DFT results

## GeSe (amorphous), reaction Ge-Ge + H2O → Ge-OH + H-Ge of one molecule with one Ge-Ge bond, at one 2.59 Å bond picked for a low transition state and for a low product, with the attacked Ge bonded to 2 Se and 1 Ge, and the leaving Ge to 3 Se and 1 Ge at angles of 107°, 116° and 122° to the bond, with the molecule beside it, before it reacts
r2SCAN+rVV10 results
remark: a learned potential made the glass
Bader charge of the attacked Ge: 0.47 e
Bader charge of the leaving Ge: 0.66 e
Bader charge of the molecule's O: -1.24 e
Bader charge of the transferred H: 0.61 e

## gaseous Ru(OH)2F3
PBE0-D3(BJ)//ωB97X-D3(BJ) results
energy of the quartet relative to the doublet: 13.6 kJ/mol

## zinc-blende BP [F-43m], Te on P's site
DD-RSH-CAM results
remark: a further charge may be stable; this method missed its lab check
highest stable charge: 1 e
lowest stable charge: 0.00 e

## HfF4(100), ligand transfer F* + HBr → Br* + HF, which hands Br to a top Hf atom (originally bonded to 6 F), 1.52 nm² cell
ωB97M-V//r2SCAN+rVV10 results
remark: not checked against measurements
adsorption energy before reaction (negative if bound): -0.64 eV
reaction energy (from the separated reactants to the separated products): 0.23 eV
reaction energy (from the separated reactants to the adsorbed products, before desorption): -0.25 eV
desorption energy of the gaseous product: 0.48 eV

## MgO [Fm-3m], Co dopant on a Mg site, spin-polarized, total moment 2 μB at charge state +1 and 3 μB at charge state 0, not the lowest-energy structure but a metastable one at charge state +1
HSE06 + one-dimensional multiphonon theory results
remark: a lower electronic state was found; from an extrapolated curve; other routes probably dominate; such values missed their lab check badly, and real capture can be far faster
direct multiphonon capture cross-section at 300 K (hole capture at charge 0): 5.9e-19 cm²
direct multiphonon capture cross-section at 150 K (hole capture at charge 0): 8.6e-19 cm²
direct multiphonon capture cross-section at 450 K (hole capture at charge 0): 4.5e-19 cm²
direct multiphonon capture coefficient at 300 K (hole capture at charge 0): 4.6e-12 cm³/s
activation energy of the capture cross-section near 300 K (hole capture at charge 0): -0.02 eV

## vapor-phase conversion of SnCl4 to Sn(CH3C(O)O)Cl3 by protonolysis with CH3C(O)OH (byproduct HCl)
transition-state theory with Eckart tunneling on PBE0-D3(BJ)//ωB97X-D3(BJ) results
remark: the same calculation in ωB97M-V missed its lab check on rates
log10 of the rate constant in cm³ molecule⁻¹ s⁻¹ (100 °C, high-pressure limit): -20.3
log10 of the rate constant in cm³ molecule⁻¹ s⁻¹ (200 °C, high-pressure limit): -19.1
log10 of the rate constant in cm³ molecule⁻¹ s⁻¹ (300 °C, high-pressure limit): -18.2
log10 of the rate constant in cm³ molecule⁻¹ s⁻¹ (400 °C, high-pressure limit): -17.6

## AlSb (F-43m) with O on 1.56% of the Sb sites (2.7×10²⁰ cm⁻³), periodic array of neutral dopants, at the undoped r2SCAN+rVV10 lattice, site symmetry 3m, no spin-orbit coupling
LAK on r2SCAN geometries results
remark: not checked against measurements
share of the conduction band edge on O: 0.2 %
spin splitting of the conduction band edge (minority minus majority): 0.012 eV

## sublimation 1/2 Al2(C4H11OSi)2(CH2SiMe3)4(s) → AlC12H33OSi3(g) (C4H11OSi has SMILES C[Si](C)(C)C[O-], CH2SiMe3 has SMILES C[Si](C)(C)[CH2-]), molecular crystal, space group P-1, Z = 2 in the primitive cell, hypothetical structure based on the Ga analogue
PBE0-D4//rev-vdW-DF2 results
remark: the same calculation in rev-vdW-DF2 missed its lab check on differences between like compounds
static sublimation energy (no vibrations): 199.8 kJ/mol
sublimation enthalpy at 298 K: 194.2 kJ/mol

## reaction SiH3CH3* → CH3* + SiH3* on Ni-terminated δ-Ni2Si(100) (axes b < a < c) precovered with 2.9 PF3 per nm², 1.05 nm² surface supercell
rev-vdW-DF2 results
remark: the barrier may be too high, as the path starts above the reactants' lowest state; the layer rearranges into a higher form than its reference, and a lower one may exist
C-Si distance in the transition state (breaking bond): 2.65 Å
magnitude of the transition state's imaginary frequency (rigid slab): 103 cm-1
net Bader charge on the adsorbate in the transition state: 0.06 e
zero-point correction to the forward barrier: 0.01 eV

## adsorbate-free Ir(111) surface, ordered monolayer of the phosphonic acid C6H6F9O3P (R-PO(OH)2 → RPO3H* + ½ H2, R = 1H,1H,2H,2H-perfluorohexyl), molecular coverage 3.14 nm⁻², 2 per periodic cell
rev-vdW-DF2 results
number of gauche bonds in the tails: 0 per cell
mean number of bonds to the surface: 2 per molecule
mean bond length from the molecule's O to the surface's Ir: 2.16 Å

## monoclinic ZrO2 [P21/c], Si-Ti pair (Si_{Zr}–Ti_{Zr}), most stable geometry for each charge state
HSE06 results
remark: not checked against measurements
lowest principal value of the elastic dipole (positive if it expands the crystal) (charge 0): -13.2 eV
middle principal value of the elastic dipole (positive if it expands the crystal) (charge 0): -6.3 eV
highest principal value of the elastic dipole (positive if it expands the crystal) (charge 0): 3.1 eV

## gas-phase dissociation InCl2(hmds) → InCl(hmds) + Cl, hmds: bis(trimethylsilyl)amido
PBE0-D3(BJ)//ωB97X-D3(BJ) results
remark: not checked against measurements
bond dissociation energy at 0 K: 3.83 eV